formula, space group, case, theory, remark, result
monoclinic ordered Ta1.5Nb0.5O5, Pm, -, PBEsol, -, reciprocal of the direction-averaged inverse hole effective mass 2.064 m_e
Cu3FeSi4, R3, -, PBE, -, density of states N(E) averaged over approximately E_F ± 0.2 eV 0.445 states/eV per atom
monoclinic AlAs6Ga5, Cm, (001) plane strained biaxially by +0.5%, HSE06@PBE, -, calculated lowest direct bandgap 1.254 eV
ordered W0.5Mo0.5Te2, -, 2D form, PBEsol, -, reciprocal of the direction-averaged inverse hole effective mass 0.548 m_e
monoclinic AlGaSe3, C2/m, P = 1 GPa, PBE, -, cell parameter a 16.33 Å; b lattice parameter 3.835 Å; unit-cell parameter c 7.420 Å; ρ 4.890 g cm⁻³; nearest-neighbor distance averaged over all atoms 2.457 Å; shortest Se–neighbor distance in the first coordination shell 2.396 Å
rhombohedral FLaO, R-3m, constrained to the YOF lattice, PET-OMat-S (machine-learned potential), -, min. optical phonon freq. at Γ (imag. as negative) 108.7 cm-1
orthorhombic ordered In0.4Ga0.4Al0.2N, C2221, -, GFN1-xTB (tight binding), -, aggregate compressional wave velocity V_P 5.153 km/s; v_t (polycrystal) 2.727 km/s; Debye temperature from elastic wave velocities 373.4 K
orthorhombic Al3As2Sb, Imm2, -, PBE, -, average electron effective mass 0.33 m_e
monoclinic CN2Ti3, C2/m, Immm ordered phase, PBEsol, -, density of states N(E) averaged over approximately E_F ± 0.4 eV 0.342 states/eV per atom; energy relative to the ordered C2/c structure 1.210 meV/atom
tetragonal O4Pb3Zn, I4mm, -, PBE+D3(BJ), -, E_form -1.08 eV atom⁻¹
tetragonal AlLa2MnO6, P4/mmm, -, vdW-DF-cx, -, maximum local spin moment 3.088 μ_B
rhombohedral ordered AlAs0.5Sb0.5, R3m, [11-20] axis strained uniaxially by +3%, LDA, -, elastic strain energy 6.310 meV/atom; σ_uniaxial (tensile > 0) 2.589 GPa
monoclinic B2CoFe, P21/m, -, PET-OMat-S (machine-learned potential), without LO-TO splitting, maximum zone-center phonon frequency (no LO-TO splitting) 728 cm-1
cubic CaIn2Li, F-43m, -, PET-MAD-S 1.6 (machine-learned potential), without LO-TO splitting, maximum zone-center phonon frequency (no LO-TO splitting) 251 cm-1
cubic ILiO6Pb2, Fm-3m, (111) plane strained biaxially by -3%, PBE, -, calculated energy gap 2.41 eV
Ge4S7Se, P3m1, +1% biaxial strain in the (0001) plane, MACE-MPA-0+D3(BJ) (machine-learned potential), -, elastic strain energy 2.322 meV/atom; average of the two in-plane principal stresses (tension taken as positive) 1.819 GPa
Ti2Ta2NbRu5, P4/mmm, -, PBEsol, -, density of states N(E) averaged over approximately E_F ± 0.2 eV 0.624 states/eV per atom
CaF2-type CoSi2, -, (001) plane strained biaxially by +3%, r²SCAN, -, calculated energy gap 0.00 eV
orthorhombic Ge4Si4VW3, Imm2, -, TPSS, -, density of states N(E) averaged over approximately E_F ± 0.4 eV 0.274 states/eV per atom
SiSn, I-4m2, -, LDA, -, cell volume per atom 20.6 Å^3/atom
hexagonal ordered Ba0.5Ca0.5O, P-6m2, -, HSE06@PBE, -, calculated lowest direct bandgap 4.544 eV
trigonal ordered Ge0.125Si0.875C, P3m1, -, r²SCAN, -, E_form -0.26 eV atom⁻¹
cubic Pd3Ti, Pm-3m, constrained to the TiRh3 lattice, PBEsol, -, "nearest-neighbor distance averaged over all atoms 2.686 Å; ⟨d_NN⟩ (Pd site, 12-fold coordination) 2.686 Å"
Ba3Bi2O6, I4/mmm, -, PBEsol, -, Debye temperature from elastic wave velocities 264.3 K
orthorhombic ordered Hg0.25Mg0.75S0.5Se0.5, Cmm2, -, PBEsol, -, Debye temperature from elastic wave velocities 225.3 K
TiGeSi, C2/c, "+2% uniaxial strain along [001], other dimensions held", vdW-DF-C09, -, density of states N(E) averaged over approximately E_F ± 0.2 eV 0.389 states/eV per atom
orthorhombic As4Cs2GeZn3, C222, -, MS2, -, density of states N(E) averaged over approximately E_F ± 0.2 eV 0.104 states/eV per atom
Ga5P3As2, R3m, -, GFN1-xTB (tight binding), -, min. optical phonon freq. at Γ (imag. as negative) 42.20 cm-1
ordered SnS1.5Se0.5, -, 2D form, PBEsol, -, "nearest-neighbor distance averaged over all atoms 2.592 Å; thickness between the outermost atoms 3.095 Å; cell parameter a 3.685 Å; b lattice parameter 6.378 Å; ⟨d_NN⟩ (Sn site, 6-fold coordination) 2.605 Å"
Li3Mn2F7, C2/c, -, PBE+U, -, maximum local spin moment 4.670 μ_B
CsCrP2Se7, C2, "+1% uniaxial strain along [100], other dimensions held", PBE, -, nearest-neighbor distance averaged over all atoms 2.399 Å; shortest P–neighbor distance in the first coordination shell 2.210 Å; distance from phosphorus to the furthest atom in its first coordination sphere 2.334 Å
YInGaSb3, C2/m, -, PBE, -, cell volume per atom 27.6 Å^3/atom